* YCu4In [F-43m]: DFT (LDA) theoretical energy of the lowest unoccupied state relative to the highest occupied state 0.000 eV
* AlB$_{5}$P$_{5}$As [Pm], neutral vacant P site (VP) (site 3 of 5), 24-atom cell: DFT-HSE06 theoretical energy of the lowest unoccupied state relative to the highest occupied state 0.000 eV
* In7As4Sb3 [R3], Hg substituting for In (site 2 of 3), 7.14% Hg: DFT-r2SCAN theoretical energy of the lowest unoccupied state relative to the highest occupied state 0.000 eV
* Pt$_{5}$S$_{8}$Se$_{2}$ [P-3m1], As substitutional on Se (AsSe), 1 in 6: rev-vdW-DF2 theoretical energy of the lowest unoccupied state relative to the highest occupied state 0.000 eV
* FeSeO4 [Pmn21]: HISS (remark: not the ground state) theoretical energy of the lowest unoccupied state relative to the highest occupied state 4.422 eV, maximum local spin moment 3.627 Bohr magnetons
* Hf$_{3}$TiS$_{2}$Se$_{6}$ [P3m1]: DFT (LDA) theoretical energy of the lowest unoccupied state relative to the highest occupied state 0.069 eV
* Li$_{5}$HF$_{4}$ [R-3m], Zn substitutional on Li (ZnLi) (site 2 of 3), 1 in 20: RS-DDH theoretical energy of the lowest unoccupied state relative to the highest occupied state 3.338 eV, total spin magnetic moment of the cell 1 Bohr magnetons, maximum local spin moment 0.066 Bohr magnetons
* Ga$_{3}$AlAsSb$_{3}$ [P1], neutral vacant Al site (VAl), 32-atom cell: DFT (LDA) theoretical energy of the lowest unoccupied state relative to the highest occupied state 0.000 eV
* GaAl$_{5}$N$_{5}$P [Cm], C substitutional on N (CN) (site 2 of 5), 1 in 15: DFT-r2SCAN theoretical energy of the lowest unoccupied state relative to the highest occupied state 0.000 eV
* MgAg2TiSe4 [I-4], neutral Ti-on-Mg antisite, 32-atom cell: PBE0 theoretical energy of the lowest unoccupied state relative to the highest occupied state 1.575 eV, total spin magnetic moment of the cell 2 Bohr magnetons, maximum local spin moment 1.530 Bohr magnetons
* yttrium scandium aluminum nitride (Y$_{6}$ScAlN$_{8}$) [P2/m]: DFT (LDA) theoretical energy of the lowest unoccupied state relative to the highest occupied state 0.108 eV
* Sn$_{2}$SSe$_{2}$Te [C2/m], Cl substitutional on Te (ClTe), 1 in 4: r2SCAN+rVV10+SOC theoretical energy of the lowest unoccupied state relative to the highest occupied state 0.000 eV
* Ba$_{3}$GeO$_{5}$ [P-43m], Al substitutional on Ge (AlGe), 1 in 4: DFT-HSE06 theoretical energy of the lowest unoccupied state relative to the highest occupied state 0.000 eV, total spin magnetic moment of the cell 1 Bohr magnetons, maximum local spin moment 0.216 Bohr magnetons
* SrAu4Sn [F-43m], neutral Au-on-Sn antisite, 24-atom cell: DFT-HSE06 theoretical energy of the lowest unoccupied state relative to the highest occupied state 0.000 eV
* FeSi-type RuSi [P2$_{1}$3], Cd substitutional on Si (CdSi), 1 in 16: DFT (LDA) theoretical energy of the lowest unoccupied state relative to the highest occupied state 0.000 eV
* PtPdTe$_{2}$Se$_{2}$ [P2$_{1}$/c]: r2SCAN+rVV10+SOC theoretical energy of the lowest unoccupied state relative to the highest occupied state 0.000 eV
* manganese rhodium sulfide (MnRh$_{2}$S$_{4}$) [I4$_{1}$/amd], Cu substitutional on Mn (CuMn), 1 in 4: DFT-PBEsol theoretical energy of the lowest unoccupied state relative to the highest occupied state 0.000 eV
* fergusonite LuNbO$_{4}$, P substitutional on O (PO) (4-fold site), 3.12% P: DFT-r2SCAN theoretical energy of the lowest unoccupied state relative to the highest occupied state 1.083 eV
* In2NP [Pmm2], neutral In vacancy (next to 4 P), 24-atom cell: r2SCAN+D4 theoretical energy of the lowest unoccupied state relative to the highest occupied state 0.000 eV
* CuIn$_{5}$S$_{4}$Se$_{4}$ [P-42m], neutral Se-on-In antisite (SeIn) (next to 4 Se), 28-atom cell: r2SCAN+D3(BJ)-ATM theoretical energy of the lowest unoccupied state relative to the highest occupied state 0.000 eV
* zinc aluminum oxide (Zn$_{3}$Al$_{2}$O$_{6}$) [R3m], neutral vacant Zn site (VZn) (site 1 of 3), 44-atom cell: DD-RSH-CAM theoretical energy of the lowest unoccupied state relative to the highest occupied state 2.880 eV, total spin magnetic moment of the cell 2 Bohr magnetons, maximum local spin moment 0.652 Bohr magnetons
* In$_{3}$Al$_{3}$P$_{5}$Sb [Pm], Mg substitutional on In (MgIn) (next to 3 P and 1 Sb), 1 in 6: DFT-HSE06 theoretical energy of the lowest unoccupied state relative to the highest occupied state 0.000 eV
* SiSn [P3m1], neutral Sn vacancy (site 3 of 4), 32-atom cell: DFT-r2SCAN theoretical energy of the lowest unoccupied state relative to the highest occupied state 0.000 eV
* Sn5Ge3Si4 [P3m1], O substituting for Ge (next to 3 Ge and 1 Sn), 1 in 9: DFT-HSE06 theoretical energy of the lowest unoccupied state relative to the highest occupied state 0.000 eV